DFT results

At the r2SCAN meta-GGA level, monoclinic AsSb2Se2 (space group C2/m) shows a formation energy of -0.19 eV/atom.
According to r2SCAN meta-GGA, triclinic Bi16NiO48Y15 (space group P1) has a formation energy of -2.43 eV/atom.